Calculated properties

Compound; Space group; System; Theory; Remark; Result
NiCoB; #46; -; LDA; -; magnetization M 0.07 μB per atom
YAl3N4; Cmmm; -; PBEsol; -; "density 4.721 g/cm3; avg. NN distance r_NN 2.081 Å; unit-cell parameter a 6.095 Å; b-axis lattice constant 8.523 Å; c-axis lattice parameter 3.059 Å; average nearest-neighbor distance around Al (CN = 6) 2.115 Å"
Hf2CrN3; P-3m1; (10-10) surface, 8.2 Å film; PBE; -; magnetization M 0.23 μB per atom
(11-20)-oriented CdHgSeTe surface; #160; 9.1 Å thick film; PBEsol; -; electron affinity χ 4.44 eV
(110)-oriented thortveitite-type cadmium pyroarsenate surface; #12; 5.5 Å thick film; PBE+D3; doubtful: the cell's symmetry or starting geometry may have kept it from a lower structure; computed band gap 2.04 eV
(100)-oriented NiCoSi2 surface; #4; 4.5 Å thick film; PBE; -; "avg. NN distance r_NN 2.290 Å; z_max − z_min of the slab's atomic positions 2.821 Å; minimum nearest-neighbour distance 2.271 Å"
CdPd2La2; #127; -; r2SCAN; -; DOS within ~0.4 eV of E_F 0.611 states/eV per atom
Sn2TiZrBa4O12; #139; -; r2SCAN; -; Ba2TiSnO6–Ba2ZrSnO6 mixing energy (P4/mmm endmembers as reference) -2.476 meV/atom
(0001)-oriented hexagonal niobium disilicide surface; -; 8.8 Å thick film; PBEsol; -; "avg. NN distance r_NN 2.562 Å; z_max − z_min of the slab's atomic positions 6.596 Å; minimum nearest-neighbour distance 2.539 Å"
SnCuO2; #99; sheet, layer number N = 1; r2SCAN+D3(BJ); -; cleavage energy E_cl 0.31 J/m^2
Al4GaPAs4; #160; -; PBEsol0; -; computed minimum direct energy gap 2.668 eV
Ag2BrCl; P-4m2; -; HSE06+D3(BJ); doubtful: it includes the strain energy of another functional's geometry; AgBr–AgCl mixing energy (F-43m endmembers as reference) 1.178 meV/atom
AlScGa4Y2N8; #156; -; revTPSS; -; reciprocal of the direction-averaged inverse hole effective mass 1.099 m_0
parkerite-type Bi2Rh3S2; -; point defect Sn(Bi) (site 1 of 2), dopant: Sn, 12.5%; PBEsol; -; DOS within ~0.4 eV of E_F 0.496 states/eV per atom
(110)-oriented Al3Ni2Co surface; #123; 8.0 Å thick film; PBE; -; DOS within ~0.2 eV of E_F 0.648 states/eV per atom
GaTi2C MAX phase; -; neutral point defect O(i), 32-atom host supercell, chemical potentials taken from the elemental phases; PBEsol; -; formation energy E_f -2.76 eV